Crystal; Symmetry; Case; Theory; Result
Al4TeSeS2; P3m1; at p = 3 GPa; GW (G0W0@PBE); calculated bandgap 1.1 eV
Sc2Cr4O9; Pbam; -; r2SCAN; calculated band gap on the k-point mesh, which may exceed the true gap (0 if below 0.1 eV) 1.44 eV
GaBSb2; P-4m2; -; PBEsol; "D_calc 5.916 g cm⁻³; average nearest-neighbor distance ⟨dNN⟩ 2.401 Å; unit-cell parameter a 3.965 Å; unit-cell parameter c 5.785 Å; average distance from the B site to its 4 nearest neighbors 2.342 Å"
MgSnZn2O4; Cm; +4.5% axial strain along [001] at fixed cross-section; rev-vdW-DF2; "ΔE vs. the undeformed cell 5.809 meV atom⁻¹; axial stress under uniaxial loading (tensile positive) 3.011 GPa"